According to r2SCAN+D3(BJ), a nanosheet of AsO4P (#62) (number of layers: 2) (remark: doubtful) has a hole mass (harmonic mean over directions) of 5.522 m_e.

According to GGA-PBEsol, SeTe2Zn3 (#44) has a hole mass (harmonic mean over directions) of 0.188 m_e, a shear modulus (Hill average) of 25.22 GPa and a Young's modulus (Hill average) of 65.60 GPa.

According to GGA-PBEsol, a nanosheet of ordered MoTe0.25Se0.25S1.5 has a hole mass (harmonic mean over directions) of 0.653 m_e and an energy of mixing from Mo2SeS3 and Mo2TeS3 as such sheets of 1.371 meV/atom.

According to LAK, KTl2Bi3S6 (C2/m) has a hole mass (harmonic mean over directions) of 0.576 m_e.